Relaxed structures from a DFT study of the etch step (*N)2SiF2 + HF(g) → (*N)SiF3 + *NH (HF breaking the Si-N back bond; once the site has reacted with 1 HF; the site also has a dative bond to *NH2) on β-Si3N4(0001) with 6.0 NH2 and 6.0 NH per nm²

They can include metastable forms and reference structures, such as a clean host or a free molecule. Learned potentials proposed many of the starting structures, and made any amorphous part.

A slab (F3H45N68Si45), relaxed in r2SCAN+rVV10 with the first 60 atoms held:
161
Lattice="13.1581 0 0 -6.5791 11.3953 0 0 0 25" pbc="T T F"
H 10.907 0.976 6
H 6.859 1.361 6
H 1.971 1.461 6
H 4.328 4.775 6
H 0.28 5.159 6
H 8.55 5.26 6
H -2.251 8.573 6
H 6.859 8.958 6
H 1.971 9.058 6
H 4.546 1.866 6.36
H -0.657 2.727 6.36
H 9.269 3.005 6.359
H -2.033 5.664 6.36
H 5.922 6.525 6.36
H 2.689 6.803 6.359
H 4.546 9.463 6.36
H -0.657 10.323 6.36
H -3.89 10.602 6.359
N 8.772 0 7.197
Si 10.487 0.212 7.197
Si 7.731 1.379 7.197
Si 1.52 2.207 7.197
N -0.203 2.392 7.197
N 4.609 2.426 7.197
N 8.752 2.779 7.197
N 2.193 3.798 7.197
Si 3.908 4.011 7.197
Si 1.152 5.177 7.197
Si 8.099 6.006 7.197
N -1.97 6.225 7.197
N 6.376 6.191 7.197
N 2.173 6.577 7.197
N -4.386 7.597 7.197
Si -2.672 7.809 7.197
Si 7.731 8.975 7.197
Si 1.52 9.804 7.197
N -0.203 9.989 7.197
N 4.609 10.023 7.197
N -4.406 10.375 7.197
N 4.386 0 8.649
N 10.985 1.02 8.649
N 1.97 1.372 8.649
N 6.783 1.406 8.649
Si 5.059 1.591 8.649
Si -1.152 2.42 8.649
Si 9.251 3.586 8.649
N -2.193 3.799 8.649
N 4.406 4.818 8.649
N 0.203 5.205 8.649
N 8.549 5.171 8.649
Si -1.52 5.389 8.649
Si 5.427 6.218 8.649
Si 2.672 7.384 8.649
N 4.386 7.597 8.649
N -2.173 8.617 8.649
N 1.97 8.969 8.649
N 6.782 9.003 8.649
Si 5.059 9.188 8.649
Si -1.152 10.017 8.649
Si -3.908 11.183 8.649
Si 10.497 0.189 10.097
Si 7.747 1.374 10.085
Si 1.511 2.19 10.147
N -0.22 2.401 10.087
N 4.625 2.421 10.091
N 8.762 2.784 10.093
N 2.194 3.786 10.124
Si 3.908 4.001 10.098
Si 1.164 5.173 10.097
Si 8.084 6.012 10.1
N -1.948 6.222 10.096
N 6.361 6.188 10.093
N 2.173 6.586 10.093
N -4.383 7.598 10.12
Si -2.666 7.805 10.103
Si 7.741 8.99 10.1
Si 1.506 9.797 10.102
N -0.22 9.995 10.102
N 4.624 10.006 10.098
N -4.404 10.399 10.107
N 2.203 11.385 10.115
N 6.807 1.37 11.53
Si 5.092 1.598 11.544
Si -1.208 2.421 11.487
Si 9.234 3.61 11.544
N 4.384 4.824 11.539
N 6.79 8.975 11.545
N 4.369 0.025 11.647
N 10.995 0.992 11.563
N 1.894 1.383 11.632
N 10.953 3.814 11.629
N 0.226 5.168 11.558
N 8.531 5.179 11.552
Si -1.49 5.397 11.552
Si 5.416 6.202 11.553
Si 2.664 7.388 11.557
N -2.189 8.616 11.558
N 1.966 8.969 11.552
Si 5.08 9.166 11.552
Si -1.184 10.027 11.556
Si -3.94 11.222 11.585
N 4.382 7.589 11.654
N -0.223 2.437 12.942
N 4.731 2.536 12.925
N 8.74 2.715 12.911
N 6.417 6.178 12.94
N -1.991 6.267 12.937
N 2.163 6.51 12.943
N -0.164 10.004 12.93
N 4.592 10.034 12.945
N -4.463 10.301 12.932
Si 10.472 0.188 13.024
Si 7.746 1.334 12.974
Si 3.92 4.035 13.01
Si 1.179 5.119 13.017
Si 8.111 5.988 13.028
Si -2.695 7.826 13.016
Si 7.704 8.929 13.017
Si 1.521 9.782 13.019
N 2.191 11.369 13.135
N 2.22 3.75 13.18
N 8.766 7.579 13.164
Si 1.609 2.128 13.28
H -0.385 3.333 13.441
H -0.753 1.821 13.602
H 4.355 1.905 13.624
H -2.416 5.631 13.611
H 2.919 6.477 13.628
H 6.063 6.825 13.643
H 4.179 9.395 13.623
H 9.296 2.909 13.735
H -0.722 9.963 13.776
H -3.994 10.587 13.78
F 2.819 1.187 13.952
N 11.063 0.976 14.443
N 4.306 4.939 14.432
N 0.145 4.972 14.384
N 8.702 5.198 14.442
N 6.721 8.823 14.433
N 2.063 8.982 14.44
N 6.905 1.481 14.517
H 6.174 2.186 14.456
N -2.179 8.642 14.467
H 5.28 5.108 14.639
H -0.558 5.661 14.591
H 1.797 8.027 14.621
H 6.069 9.568 14.623
H 8.378 4.303 14.775
H 6.485 0.623 14.857
F 0.987 2.042 14.853
H -1.314 8.307 14.872
H 11.733 0.477 15.011
H 10.421 1.49 15.039
H 0.5 4.487 15.194
H 8.861 5.816 15.226
H -2.881 8.706 15.19
H 3.803 4.635 15.255
H 7.205 8.534 15.271
H 2.13 9.538 15.279
H 7.958 1.966 15.388
F 8.772 2.382 15.876

A slab (F2H44N68Si45), relaxed in r2SCAN+rVV10 with the first 60 atoms held:
159
Lattice="13.1581 0 0 -6.5791 11.3953 0 0 0 25" pbc="T T F"
H 10.907 0.976 6
H 6.859 1.361 6
H 1.971 1.461 6
H 4.328 4.775 6
H 0.28 5.159 6
H 8.55 5.26 6
H -2.251 8.573 6
H 6.859 8.958 6
H 1.971 9.058 6
H 4.546 1.866 6.36
H -0.657 2.727 6.36
H 9.269 3.005 6.359
H -2.033 5.664 6.36
H 5.922 6.525 6.36
H 2.689 6.803 6.359
H 4.546 9.463 6.36
H -0.657 10.323 6.36
H -3.89 10.602 6.359
N 8.772 0 7.197
Si 10.487 0.212 7.197
Si 7.731 1.379 7.197
Si 1.52 2.207 7.197
N -0.203 2.392 7.197
N 4.609 2.426 7.197
N 8.752 2.779 7.197
N 2.193 3.798 7.197
Si 3.908 4.011 7.197
Si 1.152 5.177 7.197
Si 8.099 6.006 7.197
N -1.97 6.225 7.197
N 6.376 6.191 7.197
N 2.173 6.577 7.197
N -4.386 7.597 7.197
Si -2.672 7.809 7.197
Si 7.731 8.975 7.197
Si 1.52 9.804 7.197
N -0.203 9.989 7.197
N 4.609 10.023 7.197
N -4.406 10.375 7.197
N 4.386 0 8.649
N 10.985 1.02 8.649
N 1.97 1.372 8.649
N 6.783 1.406 8.649
Si 5.059 1.591 8.649
Si -1.152 2.42 8.649
Si 9.251 3.586 8.649
N -2.193 3.799 8.649
N 4.406 4.818 8.649
N 0.203 5.205 8.649
N 8.549 5.171 8.649
Si -1.52 5.389 8.649
Si 5.427 6.218 8.649
Si 2.672 7.384 8.649
N 4.386 7.597 8.649
N -2.173 8.617 8.649
N 1.97 8.969 8.649
N 6.782 9.003 8.649
Si 5.059 9.188 8.649
Si -1.152 10.017 8.649
Si -3.908 11.183 8.649
Si 10.494 0.19 10.094
Si 7.744 1.373 10.093
Si 1.515 2.191 10.145
N -0.217 2.4 10.084
N 4.628 2.421 10.093
N 8.764 2.782 10.094
N 2.195 3.787 10.123
Si 3.91 4.001 10.098
Si 1.165 5.172 10.096
Si 8.085 6.015 10.097
N -1.95 6.22 10.095
N 6.361 6.192 10.092
N 2.172 6.587 10.093
N -4.383 7.6 10.126
Si -2.664 7.804 10.104
Si 7.742 8.995 10.103
Si 1.499 9.797 10.102
N -0.224 9.99 10.099
N 4.624 10.008 10.098
N -4.401 10.401 10.107
N 2.201 11.383 10.119
N 6.814 1.375 11.542
Si -1.202 2.421 11.484
Si 9.237 3.609 11.541
N 4.382 4.831 11.536
N 8.533 5.18 11.55
Si 5.41 6.209 11.548
N 10.991 0.997 11.558
N 1.904 1.384 11.626
Si 5.1 1.602 11.55
N -2.201 3.812 11.629
N 0.226 5.165 11.557
Si -1.49 5.396 11.551
Si 2.659 7.389 11.558
N -2.176 8.608 11.558
N 1.944 8.964 11.556
N 6.791 8.983 11.55
Si 5.079 9.173 11.554
Si -1.18 10.022 11.559
Si -3.932 11.224 11.587
N 4.38 0.024 11.657
N 4.377 7.597 11.652
N -0.207 2.426 12.934
N 4.754 2.555 12.922
N 8.748 2.719 12.916
N 6.413 6.196 12.933
N -2.002 6.262 12.93
N 2.161 6.51 12.942
N -0.17 10.004 12.942
N 4.574 10.038 12.946
N -4.456 10.307 12.932
Si 10.457 0.195 13.011
Si 7.723 1.356 13.014
Si 3.925 4.039 13.008
Si 1.181 5.116 13.013
Si 8.106 6.002 13.012
Si -2.683 7.835 13.025
Si 7.715 8.936 13.019
Si 1.521 9.793 13.015
N 2.226 3.753 13.176
N 8.775 7.578 13.181
N 2.183 11.384 13.152
Si 1.633 2.126 13.277
H -0.388 3.304 13.454
H -0.707 1.769 13.575
H -2.359 5.625 13.637
H 2.92 6.472 13.624
H 6.075 6.866 13.624
H 4.132 9.399 13.607
H -0.536 10.636 13.65
H 4.462 1.927 13.662
H -3.867 10.472 13.739
H 9.206 3.053 13.753
F 2.838 1.197 13.942
N 11.103 0.959 14.428
N 0.141 4.98 14.383
N 4.3 4.955 14.428
N 8.619 5.15 14.446
N -2.238 8.692 14.449
N 6.713 8.823 14.427
N 2.102 8.979 14.422
N 6.794 1.309 14.465
H 5.268 5.164 14.622
H -0.49 5.732 14.61
H 1.797 8.031 14.586
H -1.262 8.862 14.635
H 6.042 9.561 14.569
H 6.19 2.078 14.705
H 8.035 4.37 14.719
F 1 2.052 14.852
H 11.695 0.418 15.04
H 10.586 1.645 14.953
H 0.532 4.525 15.195
H 8.721 5.775 15.235
H 7.259 0.921 15.272
H 3.808 4.647 15.256
H -2.752 8.468 15.287
H 7.224 8.63 15.277
H 2.101 9.526 15.271
